{"compound": "Si-doped antipolar orthorhombic Pbca Hf0.5Zr0.5O2 with 6.25% of the cation sites occupied by Si", "system": "coherent with the (111) plane of the polar phase at -3% biaxial strain, in its own most stable orientation, one SQS supercell (Hf15Zr15Si2O64)", "method": "r2SCAN+rVV10", "effective coordination number of O": 3.2, "average bond length of O [Å]": 2.081}
{"compound": "pristine Cu(100)", "system": "ordered monolayer of the phosphonic acid C11H25O3P (R-PO(OH)2 → RPO3H* + ½ H2, R = undecyl), Γ = 3.94 molecules nm⁻², 1/cell", "method": "optB88-vdW on rev-vdW-DF2 geometries", "remark": "not checked against measurements", "ΔE_rxn per molecule (vs uncoated surface + gas, negative if favourable) [eV]": -2.96}
{"compound": "the gas-phase dissociation SbCl5 → SbCl4 + Cl", "method": "PBE0-D3(BJ)//ωB97X-D3(BJ)", "remark": "not checked against measurements", "0 K bond dissociation energy [eV]": 2.32}
{"compound": "monoclinic zirconium dioxide", "space_group": "P21/c", "system": "In_Zr center", "method": "hybrid DFT (HSE06)", "remark": "this charge state isn't settled", "shortest In–O separation, defect charge -1 [Å]": 2.11, "off-center displacement of In (charge state -1) [Å]": 0.05}
{"compound": "interstitial F in amorphous In-Ga-Zn-O with an In:Ga:Zn atomic ratio of 3:1:2", "system": "site average, E_F at the conduction-band edge, referenced to ½F2", "method": "DFT (r2SCAN)", "remark": "a learned potential made the glass; not checked against measurements", "formation energy at charge -1 [eV]": -3.02}
{"compound": "methyl-terminated OSG (SiCOH) with Me/Si ≈ 0.33 (Si30C10O55H30 cell)", "system": "one Xe atom, static geometry at the minimum-energy site of one simulation cell, centre 2.72 Å from the closest atom of the guest-free glass, closest contact Xe···H = 3.14 Å", "method": "r2SCAN+rVV10", "remark": "the glass is a bond-switching model", "ω_harm of the guest (highest mode, fixed host) [cm-1]": 50, "2nd highest harmonic frequency from the guest-only partial Hessian [cm-1]": 50, "rigid-host harmonic frequency ω of guest mode 3 (in descending order of frequency) [cm-1]": 20}
{"compound": "AlN(0001) with every outermost Al atom capped, 75% by NH2 and 25% by NH3", "system": "reaction N-H* + MoOCl4 → N-MoCl4(OH)*, slab cell with a surface area of 1.00 nm²", "method": "optB88-vdW//r2SCAN+rVV10", "remark": "not checked against measurements; other bonds change too; the polar slab has an unscreened field", "reaction energy before product desorption, relative to the separated reactants, with the surface annealed [eV]": -0.71}
{"compound": "Si(CH3)(OH) adsorbed on W(110)", "method": "rev-vdW-DF2", "remark": "this method missed its lab check", "formation energy relative to CH4(g), SiH4(g), H2O(g) and H2(g) [eV]": -2.14}
{"compound": "ditungsten carbide", "space_group": "P-31m", "system": "Mo_W center, rich limits from the elemental reference phases or the onset of spontaneous vacancy formation, neglecting secondary compound phases", "method": "optB86b-vdW on r2SCAN geometries", "remark": "not checked against measurements", "defect formation energy of dissolved Mo, W-rich chemical potentials, bulk Mo reference [eV]": -0.23, "defect formation energy of dissolved Mo, C-rich chemical potentials, bulk Mo reference [eV]": -0.31}
{"compound": "Ge-Ge bond cleavage by F⁻ in the germanium cluster model GeH2(GeH3)-GeH3 in water", "system": "3 additional explicit water molecules, 1 M etchant, direct pathway without adduct formation", "method": "DLPNO-CCSD(T)/CBS//B3LYP-D4 plus ωB97M-V/SMD solvation", "remark": "this method missed its lab check; no saddle was found, so a constrained structure stands in for it", "G(TS1) − G(separated reactants) for Ge-F formation and Ge-Ge cleavage at 25 °C [kJ/mol]": 151.1}
{"compound": "ordered inverse spinel zinc orthostannate", "space_group": "P4122", "system": "In_Zn center, Wyckoff site 4a, coordination number 6 with O ligands, mean distance 2.13 Å, each chemical potential equal to the energy per atom of the pure element", "method": "hybrid DFT (HSE06)", "remark": "not checked against measurements", "defect formation energy at mid-gap [eV]": -0.81, "q minimizing the formation energy E_f(q) at E_F = E_g/2 above the VBM [e]": 1, "formation energy at the VBM for charge state +1 [eV]": -2.48}
{"compound": "TiN(100) (clean surface)", "system": "inhibitor layer of benzotriazole (bound by benzotriazole → C6H4N3* + ½ H2), slab cell with a surface area of 1.78 nm²", "method": "RPBE//r2SCAN+rVV10", "remark": "r2SCAN+rVV10 missed its lab check on layers' densities and losses; its electronic state is in doubt", "reaction energy per newly adsorbed molecule as the surface density rises from 3.4 to 3.9 molecules/nm² [eV]": 0.14, "reaction energy per newly adsorbed molecule as the surface density rises from 3.9 to 4.5 molecules/nm² [eV]": 1.11, "reaction energy per newly adsorbed molecule as the surface density rises from 4.5 to 5 molecules/nm² [eV]": 2.96, "reaction energy per newly adsorbed molecule as the surface density rises from 5 to 5.6 molecules/nm² [eV]": 4.80}
{"compound": "Al(CH3)2BrCl on the Al/Sc-terminated (111) surface of Al3Sc", "method": "rev-vdW-DF2", "remark": "this method missed its lab check", "reaction energy of formation from solid aluminum and the gases HBr, CH4, HCl and H2 [eV]": -2.73}
{"compound": "(Si, Sn) co-doped monoclinic HfO2 (P21/c) with 3.12% Si and 3.12% Sn on the cation sites", "system": "zero external stress, random alloy modelled by one Hf30SiSnO64 SQS", "method": "hybrid DFT (HSE06)", "remark": "not checked against measurements", "smallest of the three pseudocubic lattice parameters [Å]": 5.115, "length of the middle pseudocubic axis [Å]": 5.135, "largest of the three pseudocubic cell lengths [Å]": 5.331}
{"compound": "tetragonal BaTiO3 with a 180° domain wall parallel to (100)", "system": "equibiaxial strain of -0.5% transverse to the polar axis", "method": "r2SCAN+rVV10", "mean Ti bond length inside a domain [Å]": 2.002, "mean Ba bond length inside a domain [Å]": 2.827, "Ti mean bond length (domain wall) [Å]": 2.002, "Ba mean bond length (domain wall) [Å]": 2.827, "average Ba bond length in the activated state for wall propagation [Å]": 2.828, "average Ti bond length in the activated state for wall propagation [Å]": 1.999}
{"compound": "gaseous MgMe(NH2)⁻", "system": "doublet, anion of: amido(methyl)magnesium", "method": "ωB97X-D3(BJ)", "remark": "the ion is at best metastable", "Hirshfeld charge of the magnesium atom [e]": -0.04, "Hirshfeld charge of the methyl ligand [e]": -0.49, "Hirshfeld partial charge on the amido ligand [e]": -0.47, "Hirshfeld spin population on the Mg atom": 0.82, "CH3 spin population (Hirshfeld)": 0.12, "amido ligand spin population (Hirshfeld)": 0.06}
{"compound": "wurtzite GaN", "space_group": "P63mc", "system": "O on N's site next to a vacancy of Ga, charge 0, spin 1, about Cs symmetry, nucleus: N with 3 Ga at 1.87 to 1.88 Å, 3.44 Å from the atom with the most spin", "method": "hybrid DFT (HSE06)", "remark": "the ground state is unsure", "¹⁴N isotropic hyperfine coupling constant [MHz]": 8.54, "dipolar hyperfine coupling T of ¹⁴N (A∥ = A_iso + 2T) [MHz]": 2.96, "¹⁴N quadrupole coupling constant e²qQ/h [MHz]": -1.20, "EFG asymmetry (V_xx − V_yy)/V_zz": 0.02, "N↑ − N↓ in the atom's Voronoi cell [electrons]": 0.121, "integrated s spin density inside the atomic PAW sphere [electrons]": 0.007}
{"compound": "hydroxylated α-Al2O3(0001) with a bridging OH density of 15.3 nm⁻²", "system": "band of the bend of OH bonded to two Al (2 modes per cell) at the reacting site after the step O-H* + SiH2Cl2 → O-SiH2Cl* + HCl, A_cell = 1.4 nm²", "method": "rev-vdW-DF2", "remark": "such values missed their lab check in r2SCAN+rVV10; the product may have lower forms; less sure, as it couples to atoms that were held", "harmonic band position averaged over modes with intensities as weights [cm-1]": 838}
{"compound": "the reaction BN* → B* + N* on Ru/Si-terminated CsCl-type RuSi(110)", "method": "harmonic transition-state theory on r2SCAN+rVV10//rev-vdW-DF2", "remark": "the same calculation in rev-vdW-DF2 missed its lab check on barriers; the surface itself rearranges; only an estimate, as no saddle converged", "log10(k_f/s⁻¹) at 200 °C": -3.5, "log10(k_f/s⁻¹) at 300 °C": -0.7, "log10(k_f/s⁻¹) at 400 °C": 1.3, "log10 of the reverse rate constant in s⁻¹ at 300 °C, per site at unit coverages": 6.6}
{"compound": "aqueous cleavage of the Si-O bond of Si(CH2SiH3)(OH)2-OSiH3 (a cluster model of a low-k film or a silane's monolayer) by acid hydrolysis with H3O⁺", "system": "explicit solvation by 3 further H2O, 1 mol dm⁻³ etchant, by an associative mechanism", "method": "PBE0-D3(BJ)/SMD//B3LYP-D4", "remark": "this method missed its lab check; the change with temperature is unreliable; probably too high, as the hydronium must stay beside the bond", "log10 of the per-bond transition state theory rate in s⁻¹ at 80 °C in 1 M etchant": -3.6, "log10 of the per-bond transition state theory rate in s⁻¹ at 160 °C in 1 M etchant": -2.4}
{"compound": "gaseous Sb(SiH3)2", "system": "name: bis(silyl)antimony", "method": "ωB97M-V without VV10//ωB97X-D3(BJ)", "remark": "not checked against measurements", "mean electronic polarisability at zero frequency [Å3]": 15.9}
{"compound": "SiH3SiH2 on Si-terminated tetragonal MoSi2(112) with 19.4 preadsorbed Mo atoms per nm²", "system": "lateral cell area: 1.24 nm²", "method": "RPBE//rev-vdW-DF2", "remark": "the same calculation in rev-vdW-DF2 missed its lab check on clean surfaces; a pose with a barely broken bond is lower; an adsorbed state may be short-lived", "formation energy w.r.t. SiH4(g) + H2(g) [eV]": -2.50, "weakening of adsorption relative to the clean surface (positive if weaker) [eV]": -2.13}
{"compound": "Ca2MgPd2", "space_group": "Immm", "method": "RPBE + Boltzmann transport", "remark": "the same calculation in r2SCAN missed its lab check", "electron mean free path λ along a at 295 K, from the ρλ product and the phonon-limited resistivity [nm]": 23.3, "b-axis electron mean free path at 295 K, ρλ/ρ_ph [nm]": 22.1, "electron mean free path λ along c at 295 K, from the ρλ product and the phonon-limited resistivity [nm]": 22.1, "electron mean free path along [100], weighted by contribution to the current, at 295 K [nm]": 23.9, "λ_e along b (current-weighted, T = 295 K) [nm]": 23.4, "electron mean free path along [001], weighted by contribution to the current, at 295 K [nm]": 24.1}
{"compound": "amorphous HfO2 surface with an OH density of 6.7 nm⁻²", "system": "H2O adsorbed on a full inhibitor layer of ethanol (bound by EtOH + OH* → C2H5O* + H2O; 5.9 per nm²), 1.19 nm² periodic slab, gas held at 10 Pa", "method": "transition-state theory on ωB97M-V//r2SCAN+rVV10", "remark": "r2SCAN+rVV10 missed its lab check on layers' densities and losses; one patch of a glass that a learned potential made; the reference surface relaxed to a lower form", "common logarithm of the fraction of sites occupied by the intact molecule at equilibrium at 250 °C, disregarding reactions": -1.9}